DFT results

crystal & space group & system & method & result \\
\hline
B2 SrTe & - & at 3 GPa & PET-MAD-S 1.6 (machine-learned potential) & volume per atom 31.5 Å³ per atom \\
In$_2$Au$_4$SbBi & Cccm, No. 66 & - & PBEsol & E$_{form}$ -0.07 eV atom⁻¹ \\
SbScO3 & R3m & - & r²SCAN & mass per unit volume 4.800 g cm⁻³; mean distance to the closest neighbouring atom 2.013 angstrom; a-axis lattice constant 5.867 angstrom; unit-cell parameter c 7.477 angstrom; mean distance d$_{avg}$ of the 5 nearest atoms from the Sc site 2.122 angstrom \\
full-Heusler FeCo$_2$Ga & - & at 3 GPa & PBEsol & density of states N(E) averaged over approximately E$_F$ ± 0.2 eV 0.289 states/eV per atom; ⟨v$_F$⟩ 5.877 10⁵ m/s; spin polarisation in the vicinity of the Fermi level 51.51 %; maximum site-projected spin moment 2.707 μB \\